Simulation summary

## PbSnSSe (R-3m), Ge substituting for Sn, 1 in 8
vdW-DF-C09 results
remark: doubtful: the cells may differ in a second way, such as a distortion that only some of them made, so their differences needn't come from the stated change
calculated widest DOS gap near the Fermi level E_F: 0.319 eV
calculated energy of the lowest unoccupied state relative to the highest occupied state: 0.319 eV

## Co2AsTe2 (P63/mmc, hexagonal), two-dimensional structure, thickness 1 layer
r²SCAN+rVV10 results
electronic density of states near the Fermi level (within about 0.2 eV): 0.445 states/eV per atom

## RbLiCl2 (P4/nmm, tetragonal), (100) facet, 11.8-Å-thick slab
DFT (PBEsol) results
calculated minimum vertical band gap: 4.975 eV

## Bi2Te3-type diindium tritelluride (R-3m, rhombohedral), Zr_In, substitution level 1/14
HSE06+D3(BJ) results
substitution energy E_sub: -1.66 eV

## YCuSi (P-6m2, hexagonal), (11-20) facet, 8.1-Å-thick slab
r2SCAN meta-GGA results
average distance from each atom to its closest neighbor: 2.503 Å
height difference between the highest and lowest nuclei in the film: 5.976 Å
shortest interatomic distance: 2.275 Å

## bcc vanadium metal, Pt_V, doped with 3.12% platinum
r²SCAN+SOC results
electronic density of states near the Fermi level (within about 0.4 eV): 1.430 states/eV per atom

## ZrTiPt2Si2 (R3m, rhombohedral)
PET-MAD-S 1.6 (machine-learned potential) results
lowest zone-centre optic mode frequency (negative when imaginary): 82.04 1/cm

## LaPd4ZnAl2 (R-3m, rhombohedral), In_Zn, substitution level 1/4
r2SCAN meta-GGA results
lattice parameter a: 4.293 Å
c-axis length: 26.86 Å
mean dopant–neighbour distance over the 8 closest atoms: 2.676 Å
volumetric strain based on volume per atom: 1.636 %

## Ca2Ir2InSn3 (Cm, monoclinic), neutral Sn_i, 32-site supercell
HSE12 results
electronic density of states near the Fermi level (within about 0.4 eV): 0.261 states/eV per atom

## CN, (010)-oriented film, thickness ≈ 11 Å, Ge substituted for the outermost C
PBEsol+SOC results
electronic density of states near the Fermi level (within about 0.2 eV): 0.184 states/eV per atom

## Cd3Hg2SeTe4 (Imm2), (100) surface, 6.8 Å film
vdW-DF3-opt2 results
VBM depth below vacuum: 5.26 eV

## SiAs, neutral Si vacancy (site 3 of 3) in a sheet, 36-atom cell
HSE06 hybrid DFT results
CBM depth below vacuum: 4.59 eV

## ScGa2N3 (Cmc21), (010) surface, 8.6 Å film
DFT (PBEsol) results
calculated VBM–CBM gap: 1.90 eV

## Cd5Zn3S7Se (P3m1), P substituting for S (site 5 of 7), 1 in 21
r2SCAN meta-GGA results
substitution energy E_sub: 2.51 eV

## MgLa2ZrO6 (P21/c, monoclinic), Ba_La, substitution level 1/8
r2SCAN meta-GGA results
total magnetic moment per cell: 1 Bohr magnetons
max. atomic spin moment m_s: 0.256 Bohr magnetons

## Zr3TiSeTe7 (P3m1), neutral Ti-on-Te antisite (site 2 of 7), 36-atom cell, from the pure elements
r²SCAN+SOC results
remark: doubtful: it includes the strain energy of another functional's geometry
E_f: 3.73 eV

## Ca5Ir3S6O6 (P-62m)
HSE06 hybrid DFT results
remark: doubtful
cell volume per atom: 17.3 Å^3/atom

## MgZrRhIn (F-43m, cubic), (110) facet, 11.6-Å-thick slab
PET-MAD-S 1.6 (machine-learned potential) results
γ_surf: 1.16 J/m²

## MgVN2 (R-3m, rhombohedral), (11-20) facet, 7.2-Å-thick slab
r²SCAN+D3(BJ)-ATM results
net spin moment: 0.13 Bohr magnetons per atom

## V5P3 (P63/mcm, hexagonal), neutral v_V (8-fold site), 32-site supercell
DFT-LDA results
electronic density of states near the Fermi level (within about 0.4 eV): 0.946 states/eV per atom

## Ga3AlPSb3, (11-20) film, about 8 Å thick (on the ordered crystal's own axes)
HSE06 hybrid DFT results
calculated VBM–CBM gap: 1.47 eV

## TiVCrMn (P4mm)
DFT (PBEsol) results
bulk modulus: 216 GPa

## CdTe (cadmium(II) telluride) (Pbca, orthorhombic), (010) facet, 13.8-Å-thick slab
HLE17 results
VBM depth below vacuum: 6.71 eV
observed: CdTe (F-43m): ionisation energy 5.7 eV

## K2Cu4Nb2TeSe7 (P1, triclinic), middle pair
r2SCAN meta-GGA results
binding energy E_b of the defect pair (negative for attraction): -0.035 eV

## CaSO4 (calcium sulphate) (P6422, hexagonal), neutral V_S, 54-atom cell, μ_i = μ_i(pure element)
r2SCAN meta-GGA results
E_f: 9.74 eV

## MgMnZn6 (Amm2, orthorhombic)
BEEF-vdW results
calculated VBM–CBM gap: 0.00 eV

## Hf2CuGa2 (P4/mbm, tetragonal), (100) facet, 12.7-Å-thick slab
r2SCAN meta-GGA results
electronic density of states near the Fermi level (within about 0.2 eV): 0.422 states/eV per atom

## Ta5W2VC8 (Cm, monoclinic)
r2SCAN meta-GGA results
lattice parameter a: 10.32 Å
cell length b: 3.110 Å
c-axis length: 10.86 Å

## BeP2 (P41212), (001) surface, 8.5 Å film
DFT-LDA results
remark: doubtful: it includes the strain energy of another functional's geometry
γ_surf: 0.96 J/m²

## Fr2NaFeCl6 (Fm-3m, cubic), neutral V_Cl, 30-site supercell
r²SCAN+rVV10 results
total magnetic moment per cell: 14 Bohr magnetons
max. atomic spin moment m_s: 4.005 Bohr magnetons

## Y3Sc3AsS5 (Cm, monoclinic)
PET-MAD-S 1.6 (machine-learned potential) results
cell volume per atom: 20.0 Å^3/atom

## YGa2Sb (P4/mmm), Al substituting for Sb, 1 in 8
PET-OMAD-S (machine-learned potential) results
substitution energy E_sub: 0.12 eV